Computed values

tetragonal IrPdGe (iridium palladium germanide) (P4/nmm, #129), (100) slab, 9.6 Å thick layer by WC → work function Φ 5.05 eV
FeCo2B (iron cobalt boride), thin (010)-oriented layer, approximately 10 Å thick, with Pd on the outermost Co sites by r2SCAN → net spin moment 1.16 μB/atom
LaAg2Zn2 intermetallic, thin (100)-oriented layer, about 8 Å thick, orientation given in the ordered crystal's axes, with mercury in place of the outermost silver by LDA (remark: doubtful) → DOS near EF (about ±0.2 eV) 0.650 states/eV per atom
ZnTiO3 (Cmc21), (110) surface, 11.8 Å film by LDA → ionization potential (IP) 7.35 eV
β-PbO2, C incorporated on the O sublattice (C_O), sublattice concentration 1/16 by r2SCAN → cell parameter a 5.032 angstrom, lattice constant c 3.421 angstrom, average of the 3 shortest interatomic distances from the doping site 2.274 angstrom, relative change in volume per atom 2.391 %
W7Cr6 (R-3m), (10-11) surface, 12.4 Å film by HSE06 → work function Φ 4.51 eV
rhombohedral La2AuAl6Ge4 (lanthanum gold aluminum germanide) (R-3m, #166), neutral Au vacancy defect (v_Au), calculated in a cell of 52 atoms by r2SCAN → average outward relaxation of the first-neighbor shell around the defect -0.134 angstrom, greatest distance moved by any host atom 0.228 angstrom
orthorhombic Zn2PbTe4 (zinc lead telluride) (Fmm2, #42) by LDA → DOS near EF (about ±0.4 eV) 0.344 states/eV per atom
tetragonal CaIn2Bi intermetallic (P4/mmm, #123), neutral Ca on the Bi site (Ca_Bi), calculated in a cell of 32 atoms by PBEsol → DOS near EF (about ±0.4 eV) 0.455 states/eV per atom
hexagonal GaAl2As3 (gallium aluminum arsenide) (P63mc, #186), (10-10) slab, 10.4 Å thick layer by LDA (remark: doubtful: it includes the strain energy of another functional's geometry) → specific surface energy 0.76 J/m^2
orthorhombic Au3Cu13 intermetallic (Amm2, #38), neutral B interstitial defect (B_i), calculated in a cell of 32 atoms by r2SCAN → greatest distance moved by any host atom 0.266 angstrom
MgTe (magnesium telluride), thin (010)-oriented layer, approximately 14 Å thick, with S on the outermost Te sites by PBEsol → ionization potential (IP) 5.41 eV
RuPtAl2 (P4/mmm) by r2SCAN → DOS near EF (about ±0.4 eV) 0.167 states/eV per atom
Sc4Ir2Au (R-3m), Hf substituting for Sc (11-fold site), 1 in 16 by LAK → DOS near EF (about ±0.4 eV) 0.478 states/eV per atom
cubic LiCa2TcH6 (lithium calcium technetium hydride) (Fm-3m, #225), neutral O interstitial defect (O_i), vs. pure elements, 40 atoms/cell by HSE06 → formation energy -2.96 eV
trigonal Mg2CdHgSe4 (magnesium cadmium mercury selenide) (P3m1, #156), (11-20) slab, 6.4 Å thick layer by r2SCAN → specific surface energy 0.39 J/m^2
hexagonal AuAg intermetallic (P-6m2, #187), (11-20) slab, 8.6 Å thick layer by LDA → DOS near EF (about ±0.2 eV) 0.361 states/eV per atom
orthorhombic Fr2Pd3Te4 (francium palladium telluride) (Fmmm, #69), (110) slab, 8.9 Å thick layer by MS0 → calculated bandgap energy 0.00 eV
tetragonal PdAl4Si (palladium aluminum silicide) (I41/amd, #141), (110) slab, 6.3 Å thick layer by TM → DOS near EF (about ±0.2 eV) 0.360 states/eV per atom
tetragonal VRh3Ga2 intermetallic (P4/mmm, #123), (110) slab, 8.0 Å thick layer by vdW-DF3-opt2 (remark: doubtful: it includes the strain energy of another functional's geometry) → specific surface energy 1.89 J/m^2
hexagonal Ti4CrAlC2 (titanium chromium aluminum carbide) (P-6m2, #187) by MACE-MPA-0 (machine-learned potential) → Hill-averaged shear modulus GH 67.39 GPa, aggregate Young's modulus Y (VRH) 174.4 GPa, elastic stiffness c11 256.7 GPa, elastic stiffness c12 110.1 GPa, elastic stiffness c13 78.48 GPa, elastic stiffness c33 229.4 GPa
Pd3Ag5 (Cmmm), neutral Pd-on-Ag antisite (site 3 of 3), 32-atom cell by r2SCAN → DOS near EF (about ±0.4 eV) 0.399 states/eV per atom
orthorhombic Br2 Cl3 Cs2 In1 (Fmm2, #42) by TPSS (remark: doubtful: it includes the strain energy of another functional's geometry) → mixing enthalpy with respect to I4mm Cs2InCl5 and I4mm Cs2InBr5 2.297 meV/atom
monoclinic MnFeSi2 (manganese iron silicide) (P21, #4) by PBEsol → closest atom–atom distance 2.244 angstrom
wurtzite InN, Na incorporated on the In sublattice (Na_In), sublattice concentration 1/24 by vdW-DF-cx (remark: doubtful: it includes the strain energy of another functional's geometry) → energy of substitution 3.34 eV
orthorhombic CaRuGa2 intermetallic (Pnma, #62), (100) slab, 11.0 Å thick layer by PBEsol → work function Φ 4.10 eV
trigonal FeCo3Ni2 intermetallic (P3m1, #156), (11-20) slab, 6.1 Å thick layer by PBEsol → DOS near EF (about ±0.2 eV) 1.287 states/eV per atom, electron spin polarization in an energy window around EF -67.75 %, largest atomic spin magnetic moment 2.935 μB
hexagonal ScPt3Al2 intermetallic (P63/mmc, #194) by LDA (remark: doubtful: it includes the strain energy of another functional's geometry) → enthalpy of formation -1.19 eV per atom
Cu2HgGeSe2Te2 (Fmm2), (110) surface, 14.9 Å film by LDA → DOS near EF (about ±0.2 eV) 0.263 states/eV per atom
Ba2Au3InGa4 (P-4m2) by rev-vdW-DF2 → DOS near EF (about ±0.4 eV) 0.502 states/eV per atom
monoclinic Cu2HfS3 (copper hafnium sulfide) (C2/m, #12), (110) slab, 3.6 Å thick layer by PBEsol → specific surface energy 0.52 J/m^2
Ti2Co2Pd (P4/mbm), (100) surface, 6.7 Å film by r2SCAN → DOS near EF (about ±0.2 eV) 0.879 states/eV per atom